Simulation summary

[PET-OMAD-S (machine-learned potential)] Ni₂PAs (P6̄m2), +1% biaxial strain in the (0001) plane: lowest optical-branch frequency at the BZ center (negative for an imaginary mode) = 122.5 cm⁻¹
[PET-MAD-S 1.6 (machine-learned potential)] NaAsNCl (R3m): lowest optical-branch frequency at the BZ center (negative for an imaginary mode) = 98.45 cm⁻¹